First-principles data

## NiHg [No. 221], biaxially strained by -1.5% in the (001) plane
HSE results
remark: without LO-TO splitting
maximum zone-center phonon frequency (no LO-TO splitting): 184 cm-1

## Au3RhHf2 [No. 99]
MACE-MPA-0 (machine-learned potential) results
remark: without LO-TO splitting
maximum zone-center phonon frequency (no LO-TO splitting): 168 cm-1

## AgLi4Cl5 [No. 166]
r2SCAN+D3(BJ)-ATM results
remark: without LO-TO splitting
maximum zone-center phonon frequency (no LO-TO splitting): 401 cm-1

## TiSiC2 [No. 115], -1% [001] uniaxial strain
r²SCAN results
remark: without LO-TO splitting
maximum zone-center phonon frequency (no LO-TO splitting): 824 cm-1

## PbCdAu2S2Se2 [No. 42], in the Ag2CdPbS2Se2 lattice
GGA-PBEsol results
remark: without LO-TO splitting
maximum zone-center phonon frequency (no LO-TO splitting): 306 cm-1

## Cu4ScMg [No. 216], -2% [111] uniaxial strain
SevenNet-l3i5 (machine-learned potential) results
remark: without LO-TO splitting
maximum zone-center phonon frequency (no LO-TO splitting): 311 cm-1

## In2NP [R3m]
r²SCAN results
remark: without LO-TO splitting
maximum zone-center phonon frequency (no LO-TO splitting): 538 cm-1

## ZrTiGe [No. 129]
PET-OMat-S (machine-learned potential) results
remark: without LO-TO splitting
maximum zone-center phonon frequency (no LO-TO splitting): 269 cm-1

## Br2ICl [C2/m]
r2SCAN+D3(BJ) results
remark: doubtful: it relaxed to a cell whose proportions differ from the given one's by over 8%; without LO-TO splitting
maximum zone-center phonon frequency (no LO-TO splitting): 262 cm-1

## TlLi2AsCl6 [No. 148]
GGA-PBEsol results
remark: without LO-TO splitting
maximum zone-center phonon frequency (no LO-TO splitting): 321 cm-1

## CdSr4 [No. 221]
PET-OMat-S (machine-learned potential) results
remark: without LO-TO splitting
maximum zone-center phonon frequency (no LO-TO splitting): 143 cm-1

## GaTi2N [No. 166], pressure: 5 GPa
PET-OMAD-S (machine-learned potential) results
remark: without LO-TO splitting
maximum zone-center phonon frequency (no LO-TO splitting): 634 cm-1